calcium nitride fluoride (Ca2NF) (space group Fd-3m, cubic), N antisite on the F site, under the most favorable growth conditions for the defect; r2SCAN with HSE06 band edges (remark: further charges may be stable); E_f(q = -1, E_F = E_VBM): 2.11 eV; E_f(q = -2, E_F = E_VBM): 3.46 eV
CdCsErTe3 (space group Cmcm, orthorhombic), H interstitial, under the most favorable growth conditions for the defect; r2SCAN+rVV10 with HSE06 band edges (remark: further charges may be stable); E_f(q = +1, E_F = E_VBM): 1.04 eV; E_f(q = -1, E_F = E_VBM): 2.92 eV
yttrium orthoscandate (YScO3) (space group P6_3cm, hexagonal), Er on the Y site, 2a site, fractional coordinates 0, 0, 0, growth limit where the defect forms most readily; r2SCAN with HSE06 band edges; E_f(q = 0, E_F = E_VBM): 0.12 eV
Hg2Rb2SnTe4 (space group C2/m, monoclinic), H interstitial, under the most favorable growth conditions for the defect; r2SCAN+rVV10 with HSE06 band edges; E_f(q = +1, E_F = E_VBM): 0.93 eV; E_f(q = -1, E_F = E_VBM): 2.10 eV
ordered AgGa0.5Al0.5O2 (space group P-3m1, trigonal), F on the O site, Wyckoff position 2d (1/3, 2/3, 0.08), in equilibrium with the host's decomposition products; r2SCAN with HSE06 band edges; E_f(q = +1, E_F = E_VBM): -0.15 eV; E_f(q = 0, E_F = E_VBM): 2.21 eV
B2BiO6Sc (space group R-3, rhombohedral), Si on the B site, under the most favorable growth conditions for the defect; r2SCAN with HSE06 band edges; E_f(q = +1, E_F = E_VBM): -0.05 eV; E_f(q = 0, E_F = E_VBM): 3.62 eV; E_f(q = -1, E_F = E_VBM): 6.56 eV
AgMg2AlTe4 (space group I-42m), Ag vacancy, in the growth that favours it most; r2SCAN+rVV10 with HSE06 band edges (remark: further charges may be stable); E_f(q = 0, E_F = E_VBM): 1.02 eV; E_f(q = -1, E_F = E_VBM): 1.42 eV
N3Sr2Ta (space group C2/c, monoclinic), H interstitial, under the most favorable growth conditions for the defect; r2SCAN with HSE06 band edges; E_f(q = +1, E_F = E_VBM): -1.11 eV; E_f(q = -1, E_F = E_VBM): 3.39 eV
Al2SiTe (space group I-42d, tetragonal), Te antisite on the Si site, under the most favorable growth conditions for the defect; r2SCAN+rVV10 with HSE06 band edges (remark: further charges may be stable); E_f(q = +2, E_F = E_VBM): -0.97 eV; E_f(q = +1, E_F = E_VBM): 0.47 eV; E_f(q = 0, E_F = E_VBM): 2.02 eV
K3PaS6Sn2 (space group C2/m, monoclinic), Zr on the Pa site, under the most favorable growth conditions for the defect; r2SCAN+rVV10 with HSE06 band edges; E_f(q = +1, E_F = E_VBM): 1.63 eV; E_f(q = 0, E_F = E_VBM): 0.92 eV; E_f(q = -1, E_F = E_VBM): 0.94 eV
ZrTiO4 (space group P2/c), Ti vacancy, in the growth that favours it most; r2SCAN with HSE06 band edges; E_f(q = +4, E_F = E_VBM): 1.47 eV; E_f(q = +3, E_F = E_VBM): 2.49 eV; E_f(q = +1, E_F = E_VBM): 4.28 eV; E_f(q = 0, E_F = E_VBM): 5.65 eV; E_f(q = -1, E_F = E_VBM): 8.02 eV; E_f(q = -2, E_F = E_VBM): 10.12 eV
ordered Cd0.2Zn0.8Se (space group I-4m2, tetragonal), Fe on the Zn site, 4e site at (0, 0, 0.39), most favorable growth conditions for the defect; r2SCAN with HSE06 band edges; E_f(q = +1, E_F = E_VBM): -0.46 eV; E_f(q = 0, E_F = E_VBM): 0.29 eV; E_f(q = -1, E_F = E_VBM): 2.65 eV
gallium monosulfide (GaS) (space group P-6m2, hexagonal), Br on the S site, most favourable growth environment for this defect, position 2i, (x, y, z) = (2/3, 1/3, 0.15); r2SCAN+rVV10 with HSE06 band edges; E_f(q = +1, E_F = E_VBM): -0.14 eV; E_f(q = 0, E_F = E_VBM): 1.53 eV; E_f(q = -1, E_F = E_VBM): 3.38 eV
DySe2Tl (space group R-3m, rhombohedral), Dy antisite on the Tl site, under the most favorable growth conditions for the defect; r2SCAN+rVV10 with HSE06 band edges (remark: further charges may be stable); E_f(q = +2, E_F = E_VBM): -0.06 eV; E_f(q = +1, E_F = E_VBM): 1.27 eV; E_f(q = 0, E_F = E_VBM): 2.81 eV
ordered Hg0.25Cd0.75Se (space group Pmn2_1, orthorhombic), Cd antisite on the Hg site, under the most favorable growth conditions for the defect; r2SCAN+rVV10 with HSE06 band edges; E_f(q = 0, E_F = E_VBM): -0.09 eV
gallium monoarsenide (GaAs), H on the As site, under the most favorable growth conditions for the defect; r2SCAN with HSE06 band edges; E_f(q = -4, E_F = E_VBM): 8.51 eV